crystal, symmetry, case, functional, calculated bandgap energy [eV], expt.
cubic CaPb3, "Pm-3m, #221", -, rSCAN, 0.0, "band gap 0 eV (L1_2, a metal, no gap)"
orthorhombic ordered Ba0.5Ca0.5IrGe3, "Amm2, #38", at p = 9 GPa, HSE06, 0.0, -
Ga2AlP2As, I-4m2, at 2 GPa, SCAN, 1.7, -
tetragonal TiS2, "I41/amd, #141", -, vdW-DF-cx, 0.0, "TiS2 (1T, P-3m1): band gap 0.17 eV"